{"formula": "Cu2MgO4Si", "sg": "C2/m", "xc": "MACE-MPA-0+D3(BJ) (machine-learned potential)", "volume [Å³/atom]": 10}